DFT results

When the (10-10) surface of TiCrSb2 in P-3m1 (14.0 Å film) is calculated with PW91, the work function is 4.59 eV.
We ran GGA-PBE on the (010) surface of FeNi3B4 in Amm2 (5.7 Å film) and found that its work function is 4.61 eV.
When the (010) surface of CrWB2 in Amm2 (7.6 Å film) is calculated with rVV10 (remark: doubtful), the work function is 4.98 eV.
We ran GGA-PBEsol on a 2D sheet of niobium diselenide (biaxial strain ε∥ = +0.5%) and found that its work function is 5.60 eV.
When the (010) surface plane of Hf-Zn-Sn compound Hf₄ZnSn in #12 (d_slab = 7.3 Å) is calculated with DFT-LDA, the work function is 3.53 eV.
We ran GGA-PBEsol on the (110) surface plane of Ru-Fe-Pb compound Ru₂FePb in #225 (d_slab = 8.8 Å) and found that its work function is 4.49 eV.
We ran revPBE on the (0001) surface plane of Mo-Pb compound MoPb₂ in #181 (d_slab = 12.6 Å) (remark: doubtful: the cell's symmetry or starting geometry may have kept it from a lower structure) and found that its work function is 3.68 eV.
We ran GGA-PBEsol on the (110) surface of Ta in Im-3m (18.6 Å film) and found that its work function is 4.85 eV. Experiment gives the (110) surface of Ta (Im-3m) a work function of 4.8 eV (bcc, single crystal, (110) face, thermionic emission).